Calculated properties

Task: estimate the r²SCAN result for L12 YAl3 (space group Pm-3m, No. 221).
Answer: r2SCAN-calculated λ × mean-squared phonon energy 177 meV² and electron-phonon-coupling-weighted log-average phonon energy 24.1 meV